First-principles data

formula & case & theory & remark & result \\
\hline
a free-standing (110) film of 4 cation layers cut from rutile (P42/mnm) GeO2 & 2×1 cell, with 1 × (O added as a peroxide) on each face per 36 Å² cell & r2SCAN on r2SCAN+rVV10 geometries & not checked against measurements & surface energy σ (mean of both faces, relative to the crystal and free O2 at 0 K) 1.8 J/m²; excess energy over bulk rutile (space group P42/mnm) and isolated O₂ at 0 K 490.5 meV per cation; oxygen adsorption energy E_ads per adatom in the peroxo configuration, with respect to the clean film and O₂ (exothermic if negative) 1.338 eV; absolute vacuum-level difference between the two surfaces 0.00 eV \\
isolated slab with 8 metal-atom layers built from bulk antipolar Pbca HfO₂ in the (210) orientation & Miller indices referred to a 10.0 × 5.2 × 5.0 Å cell, 3 H₂O adsorbed per 73 Å² surface cell on each side & LDA on r2SCAN+rVV10 geometries & the same calculation in r2SCAN+rVV10 missed its lab check & surface energy σ (mean of both faces, relative to the crystal and free H2O at 0 K) 0.5 J/m²; adsorption energy per H₂O relative to the bare film (negative if favorable) -2.107 eV \\
isolated slab with 6 metal-atom layers built from bulk antipolar Pbca ZrO₂ in the (001) orientation & indices based on a 10.1 × 5.3 × 5.1 Å unit cell, F substituted for 2 O per 53 Å² on each face, 2 F per O removed & r2SCAN+rVV10 & not checked against measurements & surface energy σ (mean of both faces, relative to the crystal and free HF and H2O at 0 K) 0.1 J/m²; E − E_ref (ref.: bulk monoclinic P21/c with isolated HF and H₂O at 0 K) 53.4 meV per cation; parent bulk phase energy with the monoclinic (P21/c) bulk set to zero 21.0 meV per cation; absolute vacuum-level difference between the two surfaces 0.00 eV \\
a free-standing (010) film of 6 cation layers cut from polar orthorhombic (Pca21) Hf0.5Zr0.5O2 & polar axis c, Hf and Zr in alternate planes, at +3% biaxial strain, bare & PBEsol on r2SCAN+rVV10 geometries & not checked against measurements; it may have no barrier to the lower form; only metastable & surface energy σ (mean of both faces, relative to the equally strained crystal) 1.6 J/m²; energy with respect to strain-free monoclinic bulk (P21/c) 609.9 meV per cation; absolute vacuum-level difference between the two surfaces 0.00 eV \\